Q: What does RPBE//rev-vdW-DF2 give for the reaction SiHCl3(a) → SiHCl2(a) + Cl(a) on RhSi(011) in the MnP structure with Si termination (axes b < a < c) (remark: the path may rise further; only an estimate, as no saddle converged; the reactant is unbound in this method, so this means little)?
A: The E_a from the adsorbed reactant is 0.28 eV.

Q: What does optB88-vdW//r2SCAN+rVV10 give for the reaction N-H* + HfCp2Me2 → N-Hf(C5H5)2Me* + CH4 (HfCp2Me2 = bis(cyclopentadienyl)dimethylhafnium) at a full inhibitor layer of acetic acid (bound by AcOH + NH2* → C2H3O2* + NH3; 4.3 per nm²) on amorphous Si3N4 with 4.3 NH2 and 4.3 NH per nm² (1.16 nm² cell) (remark: not checked against measurements; from a constrained structure, not a true saddle; its edge-sharing tetrahedra may be unusually reactive; one patch of a glass that a learned potential made; the slab has a lower form)?
A: The apparent activation energy relative to the separated reactants is 0.86 eV, the activation barrier relative to the adsorbed state is 1.94 eV and the ΔE_TS = E_TS(with inhibitor) − E_TS(without inhibitor), best site on each surface is 0.90 eV.

Q: What does ωB97M-V//ωB97X-D3(BJ) give for gaseous B(SiH3)3 (name: tris(silyl)borane)?
A: The contribution of boron 2p atomic orbitals to the molecular orbital holding the excess electron in the relaxed anion is 68 %, the contribution of hydrogen 1s atomic orbitals to the molecular orbital holding the excess electron in the relaxed anion is 20 %, the fraction of the relaxed anion's excess-electron orbital outside the occupied free-atom shells is 10 % and the √⟨r²⟩ of the excess-electron orbital at the anion's equilibrium structure is 1.9 Å.

Q: What does transition-state theory on optB88-vdW//r2SCAN+rVV10 give for the reaction [C2H3O2]* + Ru(chd)(CO)3 → [C2H3O2]Ru(chd)(CO)2* + CO (Ru(chd)(CO)3 = tricarbonyl(1,3-cyclohexadiene)ruthenium) at a full inhibitor layer of acetic acid (bound by AcOH → C2H3O2* + ½ H2; 5.6 per nm²) on bare (100) face of TiN (1.78 nm² supercell, gas pressure 10 Pa) (remark: not checked against measurements; from a constrained structure, not a true saddle; its electronic state is in doubt; with estimated vibrations)?
A: The log k (base 10, k in s⁻¹) for the surface reaction from the adsorbed state at 250 °C is -27.5.

Q: What does GGA-PBEsol give for S on Rh's site in Rh (Fm-3m) (remark: not checked against measurements)?
A: The relative formation energy of S (most stable site = 0) is 0.00 eV.

Q: What does r²SCAN give for substitutional vanadium on the Si site in quartz (SiO2) (#154)?
A: The number of unpaired electrons per defect of charge +1 is 0.0, the number of unpaired electrons per defect of charge 0 is 1, the number of unpaired electrons per defect of charge -1 is 2, the local magnetic moment on the V atom in charge state 0, within its PAW sphere is 0.94 μ_B and the local magnetic moment on the V atom in charge state -1, within its PAW sphere is 1.81 μ_B.

Q: What does HSE give for near-interface Si dangling bond (back bonds: 2 Si, 1 O) in a Hf0.5Zr0.5O2/SiO2/Si(001) stack (0.6 Å into the silicon from its upper (001) interface with SiO2 (interface 1)) (remark: one site in one model; one charge is only metastable; this method failed its lab check)?
A: The vertical charge transition level above the Si VBM (charge -1 → 0) is 0.91 eV, the reorganization energy in the final charge state, q = -1 → 0 is 0.45 eV and the 1D configuration coordinate offset ΔQ, charge states 0/-1 is 2.6 amu^½ Å.

Task: estimate the transition-state theory on r2SCAN+rVV10 result for the reaction HfCp(NMe2)3 → C11H22HfN3* + H* (by C-H scission; HfCp(NMe2)3 = (cyclopentadienyl)tris(dimethylamido)hafnium) at a full inhibitor layer of butyl(dimethylamino)dimethylsilane (bound by SiMe2(nBu)(NMe2) → SiC8H20N* + ½ H2; 2.0 per nm²) on clean W(110) (1.48 nm² supercell, gas pressure 10 Pa) (remark: not checked against measurements; with estimated vibrations).
Answer: Arrhenius activation energy for reaction from the adsorbed state (250 °C) 1.44 eV, log10 of the pre-exponential factor for the reaction from the adsorbed state in s⁻¹ at 250 °C 8.2, log k (base 10, k in s⁻¹) for the surface reaction from the adsorbed state at 250 °C -5.6 and decadic logarithm of the reaction probability per incident molecule at 250 °C -16.3

Task: estimate the r²SCAN result for Sn_i in monoclinic HfO2 (lowest-energy structure on the migration pathway) (remark: not checked against measurements).
Answer: V_rel (q = 0) 20.1 Å^3

Q: What does ωB97M-V//ωB97X-D3(BJ) give for gaseous Co(CO)2(NO)(PH3) (name: dicarbonyl(nitrosyl)(phosphine)cobalt) (remark: not checked against measurements; spin-contaminated)?
A: The vertical ionization energy is 7.95 eV, the IP_ad is 7.04 eV, the adiabatic electron affinity EA_ad is 0.73 eV and the vertical photodetachment energy of the anion is 1.37 eV.

Task: estimate the r2SCAN with half a core hole result for an O atom (neighbours Zn at 1.98 Å (which has 4 O), In at 2.03 Å (4 O), In at 2.13 Å (6 O); 2.42 Å from the defect) at an O vacancy (charge +2; the missing O was bonded to 1 In, 1 Ga and 2 Zn; nearest metals Zn at 2.1 Å, Zn at 2.3 Å, In at 2.5 Å, Zn at 3.0 Å and Ga at 3.1 Å) in amorphous InGaZnO4 (cooled at 3 K/ps) (remark: such values missed their lab check; a learned potential made the glass; includes a lasting rearrangement of the glass).
Answer: O K-edge onset energy relative to that of the same atom in the defect-free cell -0.48 eV and O K-edge XAS spectral centroid relative to that of the same atom in the absence of the defect -0.62 eV

Task: estimate the LDA on r2SCAN+rVV10 geometries result for free-standing wz-AlN(0001) (bulk space group P6_3mc, thickness of 6 cation layers) (2×2 cell (33 Å²), adsorbed ion pairs at 4 per cell, F⁻ on the positive face, H⁺ on the negative face) (remark: not checked against measurements; unsure, as the film's gap is nearly or fully closed in r2SCAN+rVV10; includes the effect of the field from its faces' net charge).
Answer: surface excess energy per unit area relative to the parent crystal and gaseous HF at 0 K, averaged over both sides -0.059 J m-2, excess energy over bulk wurtzite (space group P63mc) and isolated HF at 0 K -10.2 meV per cation and total-energy change per pair of compensating surface charges, relative to the bare film, with HF consumed (negative if favored) -3.921 eV

Task: estimate the r2SCAN+rVV10 result for pseudomorphic V on 1L-MoS2 (remark: this method missed its lab check on wetting).
Answer: wetting energy per atom for monolayer 1 (relative to unstrained bulk metal, negative if wetting is favorable) 1.49 eV, incremental formation energy per atom of layer 2 vs. unstrained bulk metal 0.05 eV, incremental formation energy per atom of layer 3 vs. unstrained bulk metal 0.46 eV, energy per unit area to cover the bare substrate with one monolayer taken from the bulk metal 2.74 J m-2 and binding energy per atom of the first monolayer relative to free atoms (positive = bound) 3.42 eV

Task: estimate the RPBE on r2SCAN+rVV10 geometries result for a shorted capacitor of wurtzite Al0.67Sc0.33N (0001) between Ti-ended TiN(111) electrodes (8 cation planes thick, ordered alloy with zigzag chains of the rarer cation, rock-salt TiN strained to fit the film, abrupt single-domain model, with 1 N added for each outermost cation at its top interface, at the bottom electrode) (remark: the same calculation in r2SCAN+rVV10 missed its lab check; the electrode is strained by up to 5.6%; an electrode reconstructed; includes any change in the interface's bonding).
Answer: Φ_n(P away from electrode) − Φ_n(P toward electrode) -0.89 eV

Q: What does ωB97M-V//ωB97X-D3(BJ) give for the unimolecular decomposition of the free HfCl3(OAc) cation to Cl + HfCl2(OAc)⁺ (remark: not checked against measurements)?
A: The reaction energy for dissociation at 0 K is 1.18 eV.

Task: estimate the r²SCAN result for an O atom (bonded to 1 In and 3 Zn; to 1 In and 2 Zn without the defect; 2.64 Å from the defect) at interstitial H (charge -1; as H on metal; nearest metals Zn at 1.7 Å, In at 1.9 Å, Zn at 2.5 Å, Ga at 3.0 Å and In at 3.1 Å) in amorphous indium gallium zinc oxide with an atomic ratio of In:Ga:Zn = 3:1:1 (remark: not checked against measurements; a learned potential made the glass; usually not the lowest form at this charge; without the cell's charged background, about 0.2 eV higher per unit of positive charge; with the core hole its sign may differ).
Answer: initial-state O 1s core-level shift (CLS) from the mean O binding energy in the defect-free film -0.55 eV and O 1s binding energy shift in the initial-state approximation, relative to the same atom without the defect -0.26 eV

Task: estimate the DD-PBE0 on HSE06 geometries result for the V_N–V_B complex in BN (#216) (charge -1, spin 1/2, about Cs symmetry, nucleus: N with 3 B at 1.51 to 1.52 Å, with the most spin).
Answer: a_iso(¹⁴N) 55.1 MHz, ¹⁴N anisotropic hyperfine constant b (A∥ = a + 2b) 33.1 MHz, ¹⁴N nuclear quadrupole coupling constant 2.31 MHz and Voronoi spin population of the atom 0.618 electrons

Q: What does r2SCAN+rVV10 give for a C atom (bonded to H, 2 C and Zr; one of 5 alike) of intact adsorbed ZrCp(NMe2)3 on clean Si-Co-Si trilayer-terminated CoSi2(111) (coverage 0.91 × 10¹⁴ cm⁻²)?
A: The C-H bond distance is 1.07 Å, the minimum C–C bond length is 1.40 Å, the d_max(C–C) is 1.41 Å, the C-Zr bond distance is 2.65 Å and the height above the topmost non-hydrogen atom of the adsorbate-free surface is 4.6 Å.

Q: What does GGA-PBEsol give for the β-Ga2O3 (-101) twin boundary (remark: from thin grains and few k-points, so it can be tenths of an eV off; the two grains' band edges are offset, which narrows the gap)?
A: The E_HO − E_VBM(bulk) is 0.31 eV and the lowest unoccupied level relative to the bulk conduction band minimum is -0.12 eV.

Q: What does GGA-PBEsol give for an ordered alloy with In on 1 of 4 Ga sites in GaN (P63mc) (wurtzite structure, neutral Ga3InN4 cell of symmetry P3m1, In fills whole (0001) planes)?
A: The mean lattice parameter ⟨a⟩ (host-cell basis) is 3.266 Å and the average c-axis length normalized to the host unit cell is 5.359 Å.

Task: estimate the a mean-field microkinetic model on RPBE//rev-vdW-DF2 (worse than guessing on published processes) result for thermally activated (plasma-free) ALD of NbSi2 on NbSi2(10-12) with Si termination, exposures in the order NbF5, SiCl4, H2 (doses: 10 Pa for 2 s then 100 Pa for 10 s then 100 Pa for 10 s, with 5 s purges) (remark: this model missed its lab check; saturation is unsure, as dense layers rebuild the surface; no growth of NbSi2; that may be false, as this functional puts deposition too far uphill).
Answer: net areal density of Nb atoms added per cycle at 400 °C 0.00 atoms/nm² and net areal density of Si atoms added per cycle at 400 °C 0.00 atoms/nm²

Q: What does transition-state theory with Eckart tunneling on PBE0-D3(BJ)//ωB97X-D3(BJ) give for the gas-phase abstraction Ru(cymene)(tmm) + H → Ru(cyclo[C(CH(CH2)(CH3))CHCHC(CH3)CHCH])(tmm) + H2 (cymene: p-cymene, tmm: trimethylenemethane) (remark: not checked against measurements)?
A: The log10 of the high-pressure-limit rate constant (cm³ molecule⁻¹ s⁻¹) at 100 °C is -14.5, the log10 of the high-pressure-limit rate constant (cm³ molecule⁻¹ s⁻¹) at 200 °C is -13.8, the log10 of the high-pressure-limit rate constant (cm³ molecule⁻¹ s⁻¹) at 300 °C is -13.2 and the log10 of the high-pressure-limit rate constant (cm³ molecule⁻¹ s⁻¹) at 400 °C is -12.8.

Q: What does r2SCAN+rVV10 give for the reaction Si-O + NH3 → Si-NH2 + H-O of one molecule with one Si-O bond in H-free amorphous silicon oxycarbide with 9 at.% C (Si42C10O64 model) (molecular precursor state at one 158° Si–O–Si bridge selected for a low transition state, bond to be broken 1.67 Å, 4 O on the attacked Si, 2 Si on the leaving O) (remark: the glass is a bond-switching model; other bonds change too)?
A: The leaving-group distance d(Si–O_lg) at the attacked Si is 1.67 Å, the Si···N separation of the attacked centre and the guest molecule's N is 5.33 Å, the separation of the migrating hydrogen from the molecule-derived nitrogen is 1.02 Å and the distance between the leaving-group oxygen and the transferring hydrogen is 5.18 Å.

Q: What does r2SCAN-D4//ωB97X-D3(BJ) give for the gas-phase ion-pair formation e⁻ + MoMeCl → MoMe⁺ + Cl⁻ + e⁻ (remark: not checked against measurements)?
A: The thermodynamic threshold (T = 0 K) is 8.03 eV.

Q: What does GGA-PBEsol give for Al0.67Sc0.33N (wurtzite), Y content 16.7% of cation sites (0 GPa, Al24Sc16Y8N48 quasirandom supercell, single configuration) (remark: not checked against measurements)?
A: The lattice parameter a is 3.413 Å and the cell parameter c is 4.954 Å.

Q: What does ωB97M-V//ωB97X-D3(BJ) give for the gas-phase dissociation Ru(Me-amd)(CO)⁺ → Ru(Me-amd)⁺ + CO (Me-amd: N,N'-dimethylacetamidinato) (remark: not checked against measurements; far from the other functionals)?
A: The reaction energy for dissociation at 0 K is 1.65 eV.

Task: estimate the rev-vdW-DF2 on r2SCAN+rVV10 geometries result for one CH4 molecule in amorphous SiBCN with 8 at.% H (Si28B24N54C8H10 model) (most favorable site in one cell, center to nearest glass atom 2.84 Å before insertion, shortest contact after insertion 2.43 Å for H–H) (remark: not checked against measurements; the glass is a bond-switching model; for the intact gas, which may also react with the glass).
Answer: E_sol (vs. free gas, < 0 if bound) -0.40 eV

Task: estimate the transition-state theory on r2SCAN-D4//PBE0-D3(BJ) result for the gas-phase reaction Zr(NMe2)4 + HF → ZrF(NMe2)3 + HNMe2 (remark: not checked against measurements; the reactants first form a complex; the barrier from the reactants' complex may be much higher; at the collision or kT/h limit).
Answer: common logarithm of the pseudo-unimolecular rate constant in s⁻¹ at 300 °C with the co-reactant at 100 Pa 6.9 and common logarithm of the pseudo-unimolecular rate constant in s⁻¹ at 400 °C with the co-reactant at 100 Pa 6.9

Q: What does LDA give for a periodic stack of TiO2 and SiO2 (110) layers sharing one rutile lattice (2 and 2 cation planes in turn, stress-free, space group Pma2, the ideal rutile cell's axes a ≤ b) (remark: the same calculation in PBEsol on the r2SCAN+rVV10 structure missed its lab check; its symmetry isn't settled)?
A: The clamped-ion permittivity ε_∞,a is 5.29, the clamped-ion permittivity along the b axis is 5.29 and the ε^∞_cc is 6.44.

Task: estimate the GGA-PBEsol result for a free-standing 0.86 nm diameter [10-10] nanowire of Co (#194) (24 atoms per unit cell).
Answer: average bond length change upon relaxation from the ideal cut -1.7 % and max. NW cross-sectional width (nucleus to nucleus) 7.4 Å

Q: What does RPBE on r2SCAN geometries give for W diffusing by the vacancy mechanism in Ti2CN (#141) (atomically ordered alloy, impurity substituting for titanium and paired with a vacant titanium site) (remark: not checked against measurements; activation energies built on it missed their lab check)?
A: The energy barrier for migration parallel to [100] is 4.58 eV, the upper bound on the 3D migration barrier is 5.12 eV and the E_saddle,max (solute hops) − E_min (solute–vacancy pair) is 4.58 eV.

Task: estimate the PBEsol ΔSCF on HSE06 geometries result for a Ga atom (bonded to 3 N at 1.86 to 1.87 Å; 2.4 Å from the defect's centre; 1.7 Å into the GaN from the interface at the N face (000-1) of GaN) at an N vacancy (charge +3; 0.9 Å into the GaN from the interface at the N face (000-1) of GaN) in a stack of coherently strained Al0.25Ga0.75N on GaN(0001) (remark: atoms' shifts narrowly missed their lab check; one small model of the interface; the alloy is an ordered stand-in; a final state kept from drawing electrons into an empty level).
Answer: ΔE_B(Ga 2p) relative to the same atom in the defect-free system 1.68 eV, contribution of initial-state effects to the gallium 2p XPS shift compared with the same atom without the defect 1.87 eV and final-state contribution to the Ga 2p core-level shift relative to the same atom without the defect -0.19 eV